* reaction AlH(Me-amd)* → Al(Me-amd)* + H* on Ru(0001), Me-amd: N,N'-dimethylacetamidinate: harmonic transition-state theory on optB88-vdW//rev-vdW-DF2 (remark: the same calculation in rev-vdW-DF2 missed its lab check on barriers) log10 kf(200 °C) in s⁻¹ 10.0, log10 kf(300 °C) in s⁻¹ 9.9, log10 kf(400 °C) in s⁻¹ 9.9
* loss of one O atom from adsorbed MoO(CH2CHCH2) to the Mo(110) surface, leaving Mo(CH2CHCH2)* and O*: harmonic transition-state theory on RPBE//rev-vdW-DF2 log10 kf(200 °C) in s⁻¹ 4.8, log10 kf(300 °C) in s⁻¹ 6.3, log10 kf(400 °C) in s⁻¹ 7.4, log10 of the reverse rate constant in s⁻¹ at 300 °C, per site at unit coverages 7.7